crystal; case; theory; remark; result
anatase polymorph of TiO₂ with 1 O-site vacancy and substitution of 1 Ti by Be per 8 formula units; lowest-energy configuration found, zero stress, space group P1, axes of the ideal anatase cell with a ≤ b; r2SCAN+rVV10; "not checked against measurements; an anion lies between two sites, so this means little; includes local shifts around the defects"; "average polar displacement of Ti along a 0.009 Å; average Ti polar off-centering along b 0.027 Å; polar displacement parallel to c averaged over titanium sites 0.063 Å; P_ion (formal charges) 14.3 μC/cm²"
rutile TiO2 with 1 Al for Ti and 1 Sb for Ti in 16 formula units; lowest arrangement found, stress-free, space group Fmm2, the ideal rutile cell's axes a ≤ b; DFT (LDA); "not checked against measurements; undoped rutile TiO2 comes out much too soft; includes local shifts around the defects"; "average polar displacement of Ti along a 0.000 Å; average Ti polar off-centering along b 0.000 Å; polar displacement parallel to c averaged over titanium sites 0.008 Å"
BaTiO₃-based perovskite alloy with 1 Ga on the Ti sublattice and 1 F on the O sublattice per 8 formula units; zero-stress geometry with Cm symmetry, lowest-energy atomic arrangement found, axes chosen so that apc ≤ bpc ≤ cpc; r2SCAN+rVV10; "not checked against measurements; includes local shifts around the defects"; "average polar displacement of Ti along a 0.052 Å; average Ti polar off-centering along b 0.052 Å; polar displacement parallel to c averaged over titanium sites 0.158 Å"
perovskite SrTiO₃ with 1 substitutional Ca_Ti and 1 V_O in 4 formula units; zero-stress geometry with Cm symmetry, lowest-energy atomic arrangement found, axes chosen so that apc ≤ bpc ≤ cpc; DFT (LDA); "not checked against measurements; the perovskite cell is partly reconstructed; an anion lies between two sites, so this means little; omits the quantum motion that keeps real SrTiO3 non-polar; includes local shifts around the defects"; "average polar displacement of Ti along a 0.175 Å; average Ti polar off-centering along b 0.013 Å; polar displacement parallel to c averaged over titanium sites 0.175 Å"
rutile TiO2 with 1 S for O in 8 formula units; stress-free, space group Cm, the ideal rutile cell's axes a ≤ b; DFT-PBEsol; "not checked against measurements; undoped rutile TiO2 comes out much too soft; includes local shifts around the defects"; "average polar displacement of Ti along a 0.119 Å; average Ti polar off-centering along b 0.114 Å; polar displacement parallel to c averaged over titanium sites 0.000 Å"
Y-substituted rutile TiO₂ (8-f.u. supercell, 2 Y_Ti, 1 oxygen vacancy); film orientation: (101), in-plane lattice: clamped to RuO₂, space group: P1, configuration: lowest in energy found, axes: ideal rutile cell; r2SCAN+rVV10; "not checked against measurements; the rutile cell is partly reconstructed; undoped rutile TiO2 comes out much too soft; includes local shifts around the defects"; "average polar displacement of Ti along a 0.075 Å; average Ti polar off-centering along b 0.136 Å; polar displacement parallel to c averaged over titanium sites 0.048 Å"
rutile TiO₂ supercell (8 formula units) with 1 Zr substituting for Ti; (101)-oriented film, in-plane lattice fixed to that of SnO₂, space group P1, axes as in undistorted rutile; DFT (LDA); "not checked against measurements; for one orientation of the dopants; undoped rutile TiO2 comes out much too soft; includes local shifts around the defects"; "average polar displacement of Ti along a 0.025 Å; average Ti polar off-centering along b 0.024 Å; polar displacement parallel to c averaged over titanium sites 0.010 Å"
Dy/Ta co-substituted rutile TiO₂ (1 Dy and 1 Ta per 8 f.u., each replacing one Ti); lowest-energy configuration found, relaxed to zero stress, space group Cm, parent rutile axes with a ≤ b; DFT (LDA); "not checked against measurements; its symmetry isn't settled; undoped rutile TiO2 comes out much too soft; includes local shifts around the defects"; "average polar displacement of Ti along a 0.029 Å; average Ti polar off-centering along b 0.029 Å; polar displacement parallel to c averaged over titanium sites 0.003 Å"
Al-substituted rutile TiO₂ (16-f.u. supercell, 2 Al_Ti, 1 oxygen vacancy); lowest arrangement found, stress-free, space group Fmm2, the ideal rutile cell's axes a ≤ b; r2SCAN+rVV10; "not checked against measurements; functionals disagree on whether it's polar; undoped rutile TiO2 comes out much too soft; includes local shifts around the defects"; "average polar displacement of Ti along a 0.033 Å; average Ti polar off-centering along b 0.033 Å; polar displacement parallel to c averaged over titanium sites 0.000 Å"
8-formula-unit anatase TiO₂ supercell with 5 Sn substituted for Ti; single stress-free SQS cell, P2, axes as in undistorted anatase, a ≤ b; DFT-PBEsol; "not checked against measurements; includes local shifts around the defects"; "average polar displacement of Ti along a 0.003 Å; average Ti polar off-centering along b 0.003 Å; polar displacement parallel to c averaged over titanium sites 0.000 Å; P_ion (formal charges) 0.1 μC/cm²"
SrTiO₃ (perovskite, 4 f.u. cell, 1 Zr in place of Ti); film orientation: (001), in-plane lattice: clamped to SrMoO₃, space group: P1, axes: pseudocubic with a ≤ b; r2SCAN+rVV10; "not checked against measurements; for one orientation of the dopants; omits the quantum motion that keeps real SrTiO3 non-polar; includes local shifts around the defects"; "average polar displacement of Ti along a 0.063 Å; average Ti polar off-centering along b 0.062 Å; polar displacement parallel to c averaged over titanium sites 0.081 Å"
SrTiO₃ crystallized in a perovskite lattice; film orientation: (001), in-plane lattice: clamped to SrRuO₃, space group: P1, axes: pseudocubic with a ≤ b; DFT (LDA); "not checked against measurements; functionals disagree on how polar it is; its symmetry isn't settled; omits the quantum motion that keeps real SrTiO3 non-polar"; "average polar displacement of Ti along a 0.037 Å; average Ti polar off-centering along b 0.009 Å; polar displacement parallel to c averaged over titanium sites 0.004 Å"